Within r2SCAN, Ta substituting for Ir at the Σ3 (112)[11̄0] symmetric tilt grain boundary in IrAl with the CsCl structure (most energetically favourable site, 1 impurity atom per 0.88 nm²) is found to have a r_min(Ta–Al) measured from the solute of 2.61 Å, a r_min(Ta–Ir) measured from the solute of 2.88 Å, a μ_Hirshfeld(Ta solute) of 0.00 Bohr magnetons and a Voronoi volume V_V of solute Ta of 14.8 Å³.